Task: estimate the GGA-PBEsol result for a single Cl adatom on Pd(100).
Answer: shortest distance to an Pd atom at the most stable adsorption site 2.46 Å, vertical distance above the outermost atom of the clean surface, at the minimum-energy site 1.48 Å, q_Bader at the most stable adsorption site -0.34 e and abs(ms) of the adatom from Hirshfeld partitioning, lowest-energy adsorption site 0.00 μ_B